DFT results

Formula & Space group & System & Theory & Remark & Result \\
\hline
Ba3MgLa3Se8 & R-3m & La_{Ba}^{0} defect, 30-atom cell & DFT-r2SCAN & - & mean outward relaxation of the nearest neighbours around the defect -0.143 Å; maximum displacement of a host atom from its unrelaxed position 0.174 Å \\
V3Ni & Pm-3n & Cd_{Ni} defect, 1 in 8 & r2SCAN+rVV10 & - & electronic density of states near the Fermi level (within about 0.4 eV) 1.278 states/eV per atom \\
AuIn2Sn2Sb & R-3m & (11-20) surface, 10.7 Å film & WC & - & theoretical energy gap 0.00 eV \\
(100)-oriented In3N2P surface & Imm2 & 7.4 Å film & r2SCAN+D4 & - & ionization potential (IP) 5.29 eV \\
In2GaAl3P6 & P3m1 & neutral In vacancy (site 2 of 2), 36-atom cell & PBEsol+D3(BJ) & doubtful & theoretical max. energy gap near EF 0.451 eV \\
YSc3Al4N8 & Cm & Vac_{Sc}^{0} defect (site 2 of 3), 64-atom cell, from the pure elements & optB88-vdW & doubtful: it includes the strain energy of another functional's geometry & energy of formation 8.33 eV \\
Sr3ScTi2O9 & P-3m1 & - & WC & - & electronic density of states near the Fermi level (within about 0.4 eV) 0.425 states/eV per atom \\
(100)-oriented SrLa4Te5 surface & I4/mmm & 4.5 Å film & DFT-PBEsol & - & electronic density of states near the Fermi level (within about 0.2 eV) 1.337 states/eV per atom \\
Sc4SnC2Se & P-6m2 & Se_{Sn}^{0} defect, 32-atom cell & DFT-PBEsol & - & electronic density of states near the Fermi level (within about 0.4 eV) 0.249 states/eV per atom \\
(001)-oriented Mn4GeS8 surface & F-43m & 13.9 Å film & DFT-HSE06 & - & electronic density of states near the Fermi level (within about 0.2 eV) 0.290 states/eV per atom; spin polarisation near the Fermi level 91.06 %; largest on-site spin moment 4.068 μB \\
(10-11)-oriented MgFe6Ge4 surface & R-3m & 8.4 Å film & DFT-PBEsol & - & net spin moment 0.86 μB/atom \\
Sc3SiTe2 & C2/m & - & DFT-PBEsol & without LO-TO splitting & highest Γ-point phonon frequency 325 cm^-1 \\
YNiZn4 & P-6m2 & Li substituting for Zn (6-fold site), 1 in 24 & BEEF-vdW & - & substitution energy 0.11 eV \\
Nb2RuSi2 & P4/mbm & - & PET-MAD-S 1.6 (machine-learned potential) & without LO-TO splitting & highest Γ-point phonon frequency 456 cm^-1 \\
(110)-oriented Pt3Ag5 surface & P4/mmm & 5.9 Å film & PET-OMAD-S (machine-learned potential) & - & surface energy 1.48 J/m2 \\
Nb3VO10 & P1 & - & DFT-HSE06 & - & theoretical energy gap 3.35 eV \\
TiRh4Zn2Al & P4/mmm & Al_{Rh}^{0} defect, 32-atom cell & vdW-DF & - & electronic density of states near the Fermi level (within about 0.4 eV) 0.299 states/eV per atom \\
(110)-oriented MoRh3Zn2 surface & P4/mmm & 4.0 Å film & DFT-HSE06 & - & theoretical energy gap 0.00 eV \\
TaIrCo4 & F-43m & Vac_{Ir}^{0} defect, 24-atom cell, from the pure elements & DFT-r2SCAN & - & energy of formation 3.40 eV \\
LiNbO3-type ZnSnO3 & R3c & Hf_{Sn} defect, 1 in 8 & DFT-r2SCAN & - & cell parameter a 5.271 Å; unit-cell parameter c 14.07 Å; mean dopant-site bond length (CN = 6) 2.085 Å; relative change in volume per atom 0.374 % \\
(110)-oriented ordered Ta2W0.5Mo0.5 surface & P4/mmm & 9.1 Å film & DFT-r2SCAN & - & avg. NN distance rNN 2.699 Å; extent of the slab's atomic coordinates along the surface normal 6.745 Å; minimum interatomic distance 2.669 Å \\
(101)-oriented SrCo2Sb2 surface & I4/mmm & 4.0 Å film & HISS & doubtful & work function Φ 4.59 eV \\
(110)-oriented Sn5Te6 surface & C2/m & 12.4 Å film & v2-sregTM & - & electronic density of states near the Fermi level (within about 0.2 eV) 0.477 states/eV per atom \\
In2Ga3P5 & I-4m2 & neutral Ga vacancy (site 2 of 2), 30-atom cell & DFT (LDA) & doubtful & total spin moment per cell 0.343 μB; largest on-site spin moment 0.070 μB \\
Ag2ZnSnS4 & I-42m & Te_{S} defect, 1 in 16 & DFT-r2SCAN & - & cell parameter a 5.529 Å; unit-cell parameter c 12.24 Å; mean dopant-site bond length (CN = 4) 2.737 Å; relative change in volume per atom 2.027 % \\
SrRhZn & - & (100)-cut slab, about 9 Å thick (on the ordered crystal's own axes), with Ru for the outermost Rh & HSE12s & - & electronic density of states near the Fermi level (within about 0.2 eV) 0.431 states/eV per atom; spin polarisation near the Fermi level 20.62 %; largest on-site spin moment 1.567 μB \\
Au4SiSb11Se12 & Cm & - & DFT (LDA) & - & electronic density of states near the Fermi level (within about 0.4 eV) 0.348 states/eV per atom \\
MnCoPtAl & F-43m & Al_{Mn}^{0} defect, 32-atom cell & DFT-r2SCAN & - & electronic density of states near the Fermi level (within about 0.4 eV) 0.255 states/eV per atom; spin polarisation near the Fermi level 44.22 %; total spin moment per cell 36.42 μB; largest on-site spin moment 3.652 μB \\
Ti2TaW2N5 & P3m1 & - & DFT-HSE06 & - & electronic density of states near the Fermi level (within about 0.4 eV) 0.319 states/eV per atom \\
HgSn3SbAs & P21/m & - & r2SCAN+D3(BJ)-ATM & - & heat of formation 0.05 eV per atom \\
eldfellite (NaFeS2O8) & - & Ru_{Fe} defect, 1 in 4 & DFT-r2SCAN & not the ground state; doubtful & substitution energy 2.42 eV \\
La2BiS & R-3m & - & DFT-PBEsol & - & electronic density of states near the Fermi level (within about 0.4 eV) 0.463 states/eV per atom \\